Computed values

compound	symmetry	case	theory	remark	surface formation energy [J m-2]
In2Sn	C2/m	(001) surface, 13.0 Å film	r2SCAN meta-GGA	-	0.29
(010)-oriented orthorhombic RhTaGe surface	Pnma, no. 62	3.8-Å-thick slab	rev-vdW-DF2	doubtful: it includes the strain energy of another functional's geometry	2.15
(100)-oriented tetragonal BiRh$_2$La$_2$ surface	P4/mbm, no. 127	3.8-Å-thick slab	PET-OMAD-S (machine-learned potential)	-	0.95
(101)-oriented tetragonal Zn$_4$NiZr$_5$ surface	P4/mmm, no. 123	9.6-Å-thick slab	SevenNet-0 (machine-learned potential)	-	1.79